crystal; case; method; remark; formation energy in charge state -1 [eV]
interstitial O in a-InGaZnO4 at a reduced density of 5.53 g/cm³; site hosting a peroxide anion at net defect charge 0, cation–O distances 1.87 Å (Ga) and 1.95 Å (Zn) for one atom, 1.96 and 2.19 Å (both Zn) for the other, electron chemical potential at the CBM, ½O2 reference state; HSE06; "a learned potential made the glass; not checked against measurements, and a related check on crystals missed; a single hole may be bound too weakly; one site in one model"; -0.39